{"compound": "Sn2GeSe6", "system": "sheet, +1.5% biaxial strain in its plane", "method": "PET-OMat-S (machine-learned potential)", "energy relative to the unstrained cell [meV/atom]": 4.336, "mean in-plane stress, positive in tension [N/m]": 1.076}
{"compound": "orthorhombic Cd3TeS2", "space_group": "Cmc21", "system": "+3.6% uniaxial strain along [100], other dimensions held", "method": "DFT (PBEsol)", "energy relative to the unstrained cell [meV/atom]": 7.422, "uniaxial stress, positive in tension [GPa]": 2.597}
{"compound": "WMo6", "space_group": "R-3", "system": "-3% biaxial strain in the (0001) plane, other dimensions held", "method": "MACE-MPA-0 (machine-learned potential)", "energy relative to the unstrained cell [meV/atom]": 70.49, "mean in-plane stress, positive in tension [GPa]": -26.35}
{"compound": "B2 TiCo", "system": "-2.25% uniaxial strain along [111]", "method": "MEAM (force field)", "energy relative to the unstrained cell [meV/atom]": 6.329, "uniaxial stress, positive in tension [GPa]": -7.350}
{"compound": "hexagonal RbC8", "space_group": "P6/mmm", "system": "+2% biaxial strain in the (0001) plane, other dimensions held", "method": "DFT (PBE)", "remark": "doubtful", "energy relative to the unstrained cell [meV/atom]": 20.91}
{"compound": "orthorhombic Ca2SnSb", "space_group": "Amm2", "system": "+0.8% biaxial strain in the (010) plane", "method": "DFT (PBEsol)", "remark": "doubtful", "energy relative to the unstrained cell [meV/atom]": 0.763}
{"compound": "monoclinic W3MoS3Se5", "space_group": "Cm", "system": "+1.6% biaxial strain in the (100) plane, other dimensions held", "method": "PBE+D3(BJ)", "energy relative to the unstrained cell [meV/atom]": 7.244, "mean in-plane stress, positive in tension [GPa]": 3.851}
{"compound": "Hf5NbN6", "space_group": "P-3m1", "system": "-0.5% biaxial strain in the (0001) plane", "method": "PET-OMAD-S (machine-learned potential)", "energy relative to the unstrained cell [meV/atom]": 0.739, "mean in-plane stress, positive in tension [GPa]": -2.106}